Calculated properties

compound & system & functional & remark & energy released on binding free H and Cl atoms, with the system held at charge 0 throughout [eV] & binding energy (positive if bound) relative to a free H atom and a free Cl atom (Fermi level at the VBM of Si) [eV] & binding energy (positive if bound) relative to a free H atom and a free Cl atom (Fermi level at mid-gap of Si) [eV] & binding energy (positive if bound) relative to a free H atom and a free Cl atom (Fermi level at the CBM of Si) [eV] \\
\hline
O vacancy with added H and Cl near the interface of SiO2 on Si(001) (model 2) & 0.8 Å from interface 1 on the Si side & DFT-HSE06 & one site in one model; not checked against measurements & 4.50 & 4.50 & 4.50 & 4.50 \\